Simulation summary

A Zn atom (bonded to 5 O; 2.46 Å from the defect) at interstitial H (charge -1; as H on metal; nearest metals Ga at 1.6 Å, In at 2.2 Å, Zn at 2.5 Å, In at 3.4 Å and Ga at 3.5 Å) in amorphous oxide with a metal composition of In:Ga:Zn = 1:1:4 was studied in r2SCAN (remark: not checked against measurements; a learned potential made the glass; usually not the lowest form at this charge; includes a lasting rearrangement of the glass; without the cell's charged background, about 0.2 eV higher per unit of positive charge; with the core hole its sign may differ), where its initial-state zinc 1s core-electron binding energy minus its mean value in the film without defects equals 0.13 eV and its Zn 1s binding energy shift in the initial-state approximation, relative to the same atom without the defect equals -0.04 eV. A Zn atom (bonded to 4 O; 3.66 Å from the defect) (the higher in shift of 2 such) at interstitial H (charge -1; as H on metal; nearest metals Ga at 1.6 Å, Ga at 2.1 Å, Zn at 3.3 Å, In at 3.3 Å and Ga at 3.3 Å) in amorphous InGaZnO4 was studied in r2SCAN (remark: not checked against measurements; a learned potential made the glass; usually not the lowest form at this charge; without the cell's charged background, about 0.2 eV higher per unit of positive charge; with the core hole its sign may differ), where its initial-state zinc 1s core-electron binding energy minus its mean value in the film without defects equals -0.09 eV and its Zn 1s binding energy shift in the initial-state approximation, relative to the same atom without the defect equals 0.19 eV. A Zn atom (bonded to 4 O; 3.38 Å from the defect) at an O vacancy (charge +2; the missing O was bonded to 3 In; nearest metals In at 2.4 Å, In at 2.6 Å, In at 2.9 Å, In at 2.9 Å and Zn at 3.2 Å) in amorphous oxide with a metal composition of In:Ga:Zn = 10:1:1 was studied in r2SCAN (remark: not checked against measurements; a learned potential made the glass; without the cell's charged background, about 0.2 eV higher per unit of positive charge; with the core hole its sign may differ), where its initial-state zinc 1s core-electron binding energy minus its mean value in the film without defects equals 0.08 eV and its Zn 1s binding energy shift in the initial-state approximation, relative to the same atom without the defect equals -0.18 eV. A Zn atom (bonded to 4 O; 3.18 Å from the defect) at interstitial H (charge +1; as a hydroxyl; nearest metals Zn at 2.6 Å, In at 2.6 Å, In at 2.8 Å, Zn at 2.8 Å and Ga at 3.0 Å) in amorphous oxide with a metal composition of In:Ga:Zn = 1:1:2 was studied in r2SCAN (remark: not checked against measurements; a learned potential made the glass; without the cell's charged background, about 0.2 eV higher per unit of positive charge; with the core hole its sign may differ), where its initial-state zinc 1s core-electron binding energy minus its mean value in the film without defects equals 0.01 eV and its Zn 1s binding energy shift in the initial-state approximation, relative to the same atom without the defect equals -0.09 eV. Within r2SCAN, a Zn atom (bonded to 4 O; 3.34 Å from the defect) at an O vacancy (charge +2; the missing O was bonded to 4 Zn; nearest metals Zn at 2.1 Å, Zn at 2.4 Å, Zn at 2.5 Å, Zn at 2.9 Å and Ga at 3.0 Å) in amorphous Ga-Zn-O with Ga:Zn = 1:2 (remark: not checked against measurements; a learned potential made the glass; includes a lasting rearrangement of the glass; without the cell's charged background, about 0.2 eV higher per unit of positive charge; with the core hole its sign may differ) is found to have an initial-state zinc 1s core-electron binding energy minus its mean value in the film without defects of -0.33 eV and a Zn 1s binding energy shift in the initial-state approximation, relative to the same atom without the defect of -0.09 eV. A Zn atom (bonded to 4 O; 3.78 Å from the defect) at an O vacancy holding one H (charge +1; as H on metal; the missing O was bonded to 2 Ga and 2 Zn; nearest metals Zn at 1.6 Å, Zn at 1.9 Å, Ga at 3.1 Å, Zn at 3.1 Å and Ga at 3.2 Å) in amorphous Ga-Zn-O with Ga:Zn = 1:1 was studied in r2SCAN (remark: not checked against measurements; a learned potential made the glass; includes a lasting rearrangement of the glass; without the cell's charged background, about 0.2 eV higher per unit of positive charge; with the core hole its sign may differ), where its initial-state zinc 1s core-electron binding energy minus its mean value in the film without defects equals 0.03 eV and its Zn 1s binding energy shift in the initial-state approximation, relative to the same atom without the defect equals -0.08 eV. Within r2SCAN, a Zn atom (bonded to 5 O; 3.89 Å from the defect) at an O vacancy holding one H (charge +1; as H on metal; the missing O was bonded to 1 In, 1 Ga and 1 Zn; nearest metals Ga at 1.8 Å, In at 2.0 Å, Zn at 2.8 Å, In at 3.4 Å and Zn at 3.7 Å) in amorphous oxide with a metal composition of In:Ga:Zn = 5:1:6 (remark: not checked against measurements; a learned potential made the glass; without the cell's charged background, about 0.2 eV higher per unit of positive charge; with the core hole its sign may differ) is found to have an initial-state zinc 1s core-electron binding energy minus its mean value in the film without defects of -0.07 eV and a Zn 1s binding energy shift in the initial-state approximation, relative to the same atom without the defect of 0.00 eV. Within r2SCAN, a Zn atom (bonded to 4 O; 3.54 Å from the defect) at interstitial H (charge +1; as a hydroxyl; nearest metals Zn at 2.5 Å, In at 2.6 Å, Zn at 2.6 Å, Zn at 2.6 Å and Zn at 2.6 Å) in amorphous In-Zn-O with In:Zn = 1:3 (remark: not checked against measurements; a learned potential made the glass; without the cell's charged background, about 0.2 eV higher per unit of positive charge; with the core hole its sign may differ) is found to have an initial-state zinc 1s core-electron binding energy minus its mean value in the film without defects of 0.10 eV and a Zn 1s binding energy shift in the initial-state approximation, relative to the same atom without the defect of 0.01 eV. Within r2SCAN, a Zn atom (bonded to 4 O; 3.98 Å from the defect) at an O vacancy (charge +2; the missing O was bonded to 1 In and 3 Zn; nearest metals Zn at 2.0 Å, Zn at 2.2 Å, Zn at 2.5 Å, In at 2.6 Å and Zn at 3.4 Å) in amorphous In-Zn-O with In:Zn = 1:1 (remark: not checked against measurements; a learned potential made the glass; without the cell's charged background, about 0.2 eV higher per unit of positive charge; with the core hole its sign may differ) is found to have an initial-state zinc 1s core-electron binding energy minus its mean value in the film without defects of 0.32 eV and a Zn 1s binding energy shift in the initial-state approximation, relative to the same atom without the defect of 0.41 eV. Within r2SCAN, a Zn atom (bonded to 5 O; to 4 O without the defect; 3.89 Å from the defect) at interstitial H (charge -1; as a hydroxyl; nearest metals Zn at 2.3 Å, Zn at 2.5 Å, In at 2.6 Å, In at 2.6 Å and In at 2.9 Å) in amorphous oxide with a metal composition of In:Ga:Zn = 3:1:2 (remark: not checked against measurements; a learned potential made the glass; it may ionize in a larger cell; metals trap two of the electrons, and in HSE06 such forms are almost never as stable as charge +1; without the cell's charged background, about 0.2 eV higher per unit of positive charge; with the core hole its sign may differ) is found to have an initial-state zinc 1s core-electron binding energy minus its mean value in the film without defects of -0.48 eV and a Zn 1s binding energy shift in the initial-state approximation, relative to the same atom without the defect of -0.62 eV. Within r2SCAN, a Zn atom (bonded to 4 O; 3.20 Å from the defect) at an O vacancy holding one H (charge +1; as H on metal; the missing O was bonded to 2 Ga and 2 Zn; nearest metals Ga at 1.8 Å, Zn at 2.1 Å, Ga at 2.4 Å, Zn at 2.6 Å and Ga at 3.4 Å) in amorphous Ga-Zn-O with Ga:Zn = 2:1 (remark: not checked against measurements; a learned potential made the glass; without the cell's charged background, about 0.2 eV higher per unit of positive charge; with the core hole its sign may differ) is found to have an initial-state zinc 1s core-electron binding energy minus its mean value in the film without defects of -0.36 eV and a Zn 1s binding energy shift in the initial-state approximation, relative to the same atom without the defect of 0.07 eV. A Zn atom (bonded to 4 O; 3.39 Å from the defect) at an O vacancy (charge 0; the missing O was bonded to 3 Ga; nearest metals Ga at 1.5 Å, Ga at 1.7 Å, Ga at 2.6 Å, Ga at 3.4 Å and Zn at 3.4 Å) in amorphous In-Ga-Zn oxide (In:Ga:Zn = 1:2:1) was studied in r2SCAN (remark: not checked against measurements; a learned potential made the glass; with the core hole its sign may differ), where its initial-state zinc 1s core-electron binding energy minus its mean value in the film without defects equals 0.01 eV and its Zn 1s binding energy shift in the initial-state approximation, relative to the same atom without the defect equals -0.07 eV.